DFT results

formula; symmetry; system; method; remark; result
corundum (aluminum oxide); -; Si_Al–Ge_Al, spin-1/2 center with charge -1 and roughly C3 symmetry; PBEsol on HSE06 geometries; this charge is never the stable one; "net spin on all the Al atoms 0.09 electrons; net spin on all the Ge atoms 0.52 electrons; net spin on all the O atoms 0.39 electrons; net spin on all the Si atoms 0.00 electrons"
wurtzite aluminum nitride; P6_3mc; K_Al, S = 3/2 center, net charge +1, symmetry ~C3v; r2SCAN on HSE06 geometries; "a state with opposed spins is lower; the ground state is unsure"; "net spin on all the Al atoms -0.01 electrons; net spin on all the K atoms 0.13 electrons; net spin on all the N atoms 2.87 electrons"
hexagonal gallium nitride; -; Zn_Ga–Al_Ga, spin-1/2 center with charge 0 and roughly C1 symmetry; PBEsol on HSE06 geometries; -; "net spin on all the Al atoms 0.00 electrons; net spin on all the Ga atoms 0.01 electrons; net spin on all the N atoms 0.96 electrons; net spin on all the Zn atoms 0.03 electrons"
baddeleyite (zirconium dioxide); -; V_O–Al_Zr, charge state 0, total spin 1/2, O site with CN = 3 (avg. O–Zr 2.09 Å), point group ≈ C1; PBEsol on HSE06 geometries; -; "net spin on all the Al atoms 0.05 electrons; net spin on all the O atoms 0.32 electrons; net spin on all the Zr atoms 0.63 electrons"
HfZrO4; Pc; Al on Hf's site next to W on Hf's site, polar orthorhombic phase, Hf and Zr in alternate (001) planes, charge -2, spin 3/2, about C1 symmetry; HSE06 hybrid DFT; -; "net spin on all the Al atoms 0.00 electrons; net spin on all the Hf atoms 0.03 electrons; net spin on all the O atoms 0.63 electrons; net spin on all the W atoms 2.21 electrons; net spin on all the Zr atoms 0.12 electrons"